Calculated properties

a Si vacancy near the interface of SiO2 on Si0.75Ge0.25(110) strained to Si, 6.7 Å into the Si0.75Ge0.25 from interface 1, at a site bonded to 2 Ge + 2 Si; hybrid DFT (HSE06) (remark: one site in one model; one charge is only metastable; this method missed its lab check); ε(+1/0) − E_VBM, Si0.75Ge0.25 -0.30 eV; distance below the Si0.75Ge0.25 CBM of the Fermi level at which charge states +1 and 0 have equal formation energy 1.19 eV; thermodynamic transition level ε(+1/0) relative to the valence band maximum of amorphous SiO2 3.53 eV; EC − Et (+1/0, a-SiO2) 3.94 eV; ε(-2/-3) − E_VBM, Si0.75Ge0.25 1.28 eV; distance below the Si0.75Ge0.25 CBM of the Fermi level at which charge states -2 and -3 have equal formation energy -0.39 eV
V_Si near the interface of coherently strained Si on Si0.75Ge0.25(001), depth 2.1 Å in Si0.75Ge0.25 from interface 1, 4 Si nearest neighbours; TASK (remark: one site in one model; a nearby site is lower; a lower state of another sort isn't counted; the same calculation in HSE06 missed its lab check); ε(0/-1) − E_VBM, Si0.75Ge0.25 0.40 eV; ε(-1/-2) − E_VBM, Si0.75Ge0.25 0.44 eV